First-principles data

When CuIrO3 (C2/m, no. 12) is calculated with GGA-PBEsol, the atomic volume is 11 A^3/atom. When Ca8Sr4Ba (C2/m, no. 12) is calculated with GGA-PBEsol, the atomic volume is 45 A^3/atom.